monoclinic MnNi4Sn [C2/m]
functional: DFT (r2SCAN)
incompressibility: 167 GPa

cubic Fr2NaYF6 [Fm-3m]
functional: DFT (r2SCAN)
volume: 19.1 Å³ per atom